DFT (PBEsol) gives cubic Cr3Ru intermetallic (Pm-3n) (constrained to the Cr3Co lattice) a mean density of states in a window of roughly ±0.2 eV centred on E_F of 1.279 states/eV per atom, an arithmetic mean of the Voigt and Reuss shear moduli of 143.1 GPa, a polycrystalline Young's modulus (Hill) of 385.6 GPa, an elastic tensor component C11 of 671.5 GPa, an elastic tensor component C12 of 296.2 GPa and an elastic tensor component C44 of 119.2 GPa. DFT (PBEsol) gives hexagonal MoCu3 intermetallic (P63/mmc) (constrained to the MoCo3 lattice) a mean density of states in a window of roughly ±0.2 eV centred on E_F of 0.716 states/eV per atom. HSE06 hybrid DFT predicts that Sr3Al2Sn4 (C2/m) has a mean density of states in a window of roughly ±0.2 eV centred on E_F of 0.067 states/eV per atom. DFT (PBEsol) predicts that Ca2Co2Cu (Immm) has a mean density of states in a window of roughly ±0.2 eV centred on E_F of 0.925 states/eV per atom, a degree of spin polarisation around E_F of -45.04 %, an arithmetic mean of the Voigt and Reuss shear moduli of 37.28 GPa, a polycrystalline Young's modulus (Hill) of 94.93 GPa, a maximum spin magnetic moment on a single atom of 1.021 Bohr magnetons and a Poisson's ratio (Hill) of 0.273. DFT (PBEsol) predicts that orthorhombic Hf2Ti2Mn3Ir intermetallic (Pmmm) (+1.6% biaxial (100) strain at constant perpendicular cell length) has a mean density of states in a window of roughly ±0.2 eV centred on E_F of 0.800 states/eV per atom, a degree of spin polarisation around E_F of -49.12 %, a maximum spin magnetic moment on a single atom of 0.664 Bohr magnetons, an energy difference ΔE with respect to the unstrained lattice of 10.22 meV/atom and an average in-plane stress (tensile positive) of 6.738 GPa. r2SCAN meta-GGA predicts that cubic VPt7 intermetallic (Fm-3m) has a mean density of states in a window of roughly ±0.2 eV centred on E_F of 1.278 states/eV per atom, a degree of spin polarisation around E_F of 28.88 % and a maximum spin magnetic moment on a single atom of 1.964 Bohr magnetons. MS-PBEl gives orthorhombic indium telluride (In2Te) (Fmm2) a mean density of states in a window of roughly ±0.2 eV centred on E_F of 0.313 states/eV per atom and an average v_F of 7.011 10⁵ m/s. HSE06 hybrid DFT predicts that tetragonal ErZrCo2 intermetallic (P4/mmm) has a mean density of states in a window of roughly ±0.2 eV centred on E_F of 0.423 states/eV per atom, a degree of spin polarisation around E_F of 19.59 % and a maximum spin magnetic moment on a single atom of 2.713 Bohr magnetons. OFR2 gives orthorhombic Pt2La2SiGe3 (Amm2) ([001] axis strained uniaxially by +1.5%) a mean density of states in a window of roughly ±0.2 eV centred on E_F of 0.361 states/eV per atom. DFT (PBEsol) gives rhombohedral Co2AuSn4 intermetallic (R-3m) (pressure: 10 GPa) a mean density of states in a window of roughly ±0.2 eV centred on E_F of 0.446 states/eV per atom. GFN1-xTB (tight binding) gives hexagonal tungsten niobium sulfide (WNb2S6) (P-6m2) (pressure: 1 GPa) (remark: doubtful: it relaxed to a cell whose proportions differ from the given one's by over 8%) a mean density of states in a window of roughly ±0.2 eV centred on E_F of 0.534 states/eV per atom. r2SCAN+SOC predicts that hexagonal tantalum gallium carbide (Ta2GaC) (P63/mmc) (pressure: 15 GPa) has a mean density of states in a window of roughly ±0.2 eV centred on E_F of 0.344 states/eV per atom. r2SCAN meta-GGA gives rhombohedral titanium vanadium aluminum carbide (Ti5VAlC3) (R3m) (under uniaxial strain of +1% in the [0001] direction, other dimensions fixed) a mean density of states in a window of roughly ±0.2 eV centred on E_F of 0.496 states/eV per atom, a degree of spin polarisation around E_F of 44.98 % and a maximum spin magnetic moment on a single atom of 1.338 Bohr magnetons. r2SCAN meta-GGA gives tetragonal RhCo3Al4 intermetallic (P4/mmm) (under uniaxial strain of +2.25% in the [001] direction, other dimensions fixed) a mean density of states in a window of roughly ±0.2 eV centred on E_F of 0.478 states/eV per atom and a uniaxial stress (+ tensile, − compressive) of 7.082 GPa. DFT-LDA gives orthorhombic magnesium yttrium telluride (Mg3YTe4) (Cmmm) a mean density of states in a window of roughly ±0.2 eV centred on E_F of 0.361 states/eV per atom. HSE06 hybrid DFT predicts that monoclinic Cu3AsCl3 (Pm) has a mean density of states in a window of roughly ±0.2 eV centred on E_F of 0.069 states/eV per atom. r2SCAN meta-GGA gives rhombohedral Pt (platinum) (R-3m) (+2% biaxial (0001) strain at constant perpendicular cell length) a mean density of states in a window of roughly ±0.2 eV centred on E_F of 1.893 states/eV per atom, an average v_F of 3.366 10⁵ m/s, an energy difference ΔE with respect to the unstrained lattice of 23.09 meV/atom and an average in-plane stress (tensile positive) of 10.88 GPa. DFT (PBEsol) gives Hf2PdNi3Al2 (P3m1) a mean density of states in a window of roughly ±0.2 eV centred on E_F of 0.606 states/eV per atom. OFR2 gives rhombohedral Al5N3PSb (R3m) a mean density of states in a window of roughly ±0.2 eV centred on E_F of 0.160 states/eV per atom. HSE06 hybrid DFT gives VZnGa (P63/mmc) (at 1.5 GPa) a mean density of states in a window of roughly ±0.2 eV centred on E_F of 0.418 states/eV per atom, a degree of spin polarisation around E_F of -32.22 % and a maximum spin magnetic moment on a single atom of 2.302 Bohr magnetons. LAK predicts that orthorhombic cadmium strontium rhodium oxide (CdSr2RhO5) (Immm) has a mean density of states in a window of roughly ±0.2 eV centred on E_F of 0.284 states/eV per atom. r2SCAN meta-GGA predicts that LaRhPdSbAs (P4/nmm) has a mean density of states in a window of roughly ±0.2 eV centred on E_F of 0.406 states/eV per atom. MS1 predicts that rhombohedral platinum nickel sulfide (PtNi3S6) (R3) has a mean density of states in a window of roughly ±0.2 eV centred on E_F of 0.576 states/eV per atom. DFT (PBEsol) predicts that tetragonal Nb3MoRu2 intermetallic (P4/mmm) ([001] axis strained uniaxially by +1.5%) (remark: doubtful: the k-mesh, or the interpolation on it, may be too coarse) has a mean density of states in a window of roughly ±0.2 eV centred on E_F of 0.801 states/eV per atom. BEEF-vdW gives hexagonal barium zinc silicide (BaZn2Si) (P63/mmc) a mean density of states in a window of roughly ±0.2 eV centred on E_F of 0.456 states/eV per atom and a total-energy difference E − E_R3m of 13.95 meV/atom. LAK predicts that tetragonal caesium superoxide (+2.4% (001) biaxial strain) (remark: doubtful: the average over energy may be far from the value at the Fermi level itself, and can even change the other way) has a mean density of states in a window of roughly ±0.2 eV centred on E_F of 2.301 states/eV per atom. r2SCAN meta-GGA gives orthorhombic Zn2NiIr2Ti3Si (Amm2) a mean density of states in a window of roughly ±0.2 eV centred on E_F of 0.500 states/eV per atom. DFT-LDA predicts that cubic zirconium copper sulfide (ZrCu3S4) (P-43m) has a mean density of states in a window of roughly ±0.2 eV centred on E_F of 0.942 states/eV per atom. DFT-LDA gives trigonal SnSiTe3 (P-31m) a mean density of states in a window of roughly ±0.2 eV centred on E_F of 0.422 states/eV per atom. SCAN predicts that tetragonal VCr2Mn3 intermetallic (P4/mmm) has a mean density of states in a window of roughly ±0.2 eV centred on E_F of 1.187 states/eV per atom. DFT-LDA gives NiAuAg3In (P-6m2) a mean density of states in a window of roughly ±0.2 eV centred on E_F of 0.439 states/eV per atom. DFT (PBEsol) predicts that hexagonal Au2Mg intermetallic (P63/mmc) (constrained to the Au2Al lattice) has a mean density of states in a window of roughly ±0.2 eV centred on E_F of 0.289 states/eV per atom.